First-principles data

Calculations on BaCa2Pt9 [R-3m] with DFT (r2SCAN) yield an average interband contribution to Im(ε) in the 800–2500 nm range of 46. Calculations on orthorhombic CoScB4 [Pbam] with DFT (r2SCAN) yield an average interband contribution to Im(ε) in the 800–2500 nm range of 27. Calculations on hexagonal AlTi4CN2 [P63/mmc] with DFT (r2SCAN) yield an average interband contribution to Im(ε) in the 800–2500 nm range of 38. Calculations on tetragonal Ni6FeTi [P4/mmm] with DFT (r2SCAN) yield an average interband contribution to Im(ε) in the 800–2500 nm range of 50.